First-principles data

crystal; space group; case; functional; remark; result
reaction Ru(EtCp)2(g) + AlH(CH3)2(g) → RuAl(s) + 14/3 CH3CCH(g) + 5/12 C2H4(g) + 7/6 CH4(g); -; -; CCSD(T) with measured sublimation enthalpies and rev-vdW-DF2's formation energy of the solid; -; ΔrH(298 K) 6.02 eV
the reaction AlH(CH3)2* → Al(CH3)2* + H* on Al/Cu-terminated θ-CuAl2(101); -; -; rev-vdW-DF2; "this method missed its lab check; it probably has a faster way to split"; "ETS − EIS, with the adsorbed reactant as initial state 0.13 eV; Ea,app (from the gas-phase reactant) -1.24 eV"
gas-phase formation of Pt(CH2CHCH2)(CH3CH2O) and CH3CHCH2 from Pt(CH2CHCH2)2 and CH3CH2OH by protonolysis; -; -; r²SCAN-D4//ωB97X-D3(BJ); the same calculation in ωB97M-V missed its lab check on transition metals' reaction enthalpies; ΔH of reaction at 298 K 51.6 kJ/mol
low-cristobalite SiO2(101) carrying 4.9 single silanol (≡Si–OH) sites per nm²; -; "etch step (*O)3SiF + H2O(g) → (*O)2SiF(OH) + *OH (H2O breaking the Si-O back bond; biaxially strained by -4%), supercell cross-section 1.50 nm²"; HSE06-D3(BJ)//r²SCAN+rVV10 with a ωB97M-V cluster correction; not checked against measurements; "E_ads = E(surface + reactant) − E(surface) − E(reactant) -0.66 eV; energy of reaction (infinitely separated reactants to product) -0.27 eV"
am-HfO2 with a surface F concentration of 6.7 at./nm²; -; "surface F atom (bonded to Hf; 1.8 Å below the adsorbate-free surface's top heavy atom) beside intact adsorbed Mo(CO)6, surface coverage 0.84 nm⁻²"; r²SCAN+rVV10; "one small patch, and a learned potential made the glass; the surface is metastable, as it has a lower form"; r(F-Hf) 1.96 angstrom
interstitial H near the interface of amorphous ZrO2 on amorphous Al2O3; -; 1.6 Å into the amorphous ZrO2 from interface 2, bonded to 1 O at charge +1, bonded to 2 Zr at charge -1; HSE06; "one site in one model; a metastable level; the H stays a proton, with its electrons on the stack's own atoms; its depth differs with its charge; this method missed its lab check; includes rebonding"; "energy of the vertical -1 → 0 charge transition level measured from the valence band edge of amorphous ZrO2 0.29 eV; relaxation energy after the vertical transition from charge -1 to 0 1.97 eV; mass-weighted displacement ΔQ between charge states 0 and -1 8.7 amu^½ Å"
SiH(SiH3)2-SiH3 + HO2⁻ reaction in water (Si–Si bond oxidation, silicon cluster model); -; reactants plus 2 explicit H2O, etchant conc. 1 M, multistep oxidative route; DLPNO-CCSD(T)/CBS//B3LYP-D4 plus ωB97M-V/SMD solvation; "this method missed its lab check; the change with temperature is unreliable"; log10 of the per-bond transition state theory rate in s⁻¹ at 80 °C in 1 M etchant 4.4
cubic yttrium oxide; Ia-3; Ge_Y, Y site type: 6 × O at mean 2.28 Å, spin polarization 1 μB at q = -2 and 0 μB at q = -3; HISS; such barriers missed their lab check, and real ones can be far lower; "electron capture barrier Eb (classical, CCD, initial charge state q = -2) 0.08 eV; Marcus barrier for electron capture in charge state -2 0.08 eV"
elementary step Si2H6* → SiH3SiH2* + H* on the Si termination of tetragonal WSi2(112) at 6.4 nm⁻² Br precoverage; -; cell cross-section 1.24 nm^2; optB88-vdW//rev-vdW-DF2; "the same calculation in rev-vdW-DF2 missed its lab check on clean surfaces' barriers; the surface itself rearranges; the layer has a lower arrangement that the search missed; the saddle has no imaginary mode on a rigid slab; the saddle is mainly another motion than the bond's breaking"; ETS − EIS, with the adsorbed reactant as initial state 1.16 eV
tungsten (W); Im-3m; molybdenum atoms randomly occupying tungsten lattice sites, defect-to-lattice-site ratio 12.0:100; r²SCAN on PBEsol geometries; -; "estimated relative weight of W states in the Fermi-level PDOS 86 %; estimated relative weight of Mo states in the Fermi-level PDOS 14 %"
isolated Au_ad on Ir(111) (biaxial tension, ε = 1.5%); -; -; r²SCAN+rVV10; the program warned about an electronic state; "shortest distance to an Ir atom at the transition state of the lowest-barrier hop 2.61 angstrom; Δz from the clean surface's topmost atom, at the saddle point of the hop with the lowest activation energy 2.18 angstrom; Bader charge at the saddle point of the lowest-barrier hop -0.07 e; Hirshfeld spin moment (absolute value) of the diffusing adatom at the top of the lowest hopping barrier 0.00 μ_B"
AlN (hexagonal, P63mc) with 2.78% Ge occupancy on the Al site (1.3×10²¹ cm⁻³); -; regularly spaced neutral dopants, constrained to the pristine r2SCAN cell, no SO coupling; TASK on r²SCAN geometries; not checked against measurements; "calculated mean energy of the minority-spin Ge s level in the gap (above the valence band edge) 5.29 eV; calculated bottom of the minority-spin Ge s level in the gap (above the valence band edge) 5.04 eV; calculated top of the minority-spin Ge s level in the gap (above the valence band edge) 5.40 eV; filling of the minority-spin Ge s level in the gap 0.0 %; share on Ge of the minority-spin Ge s level in the gap 36 %"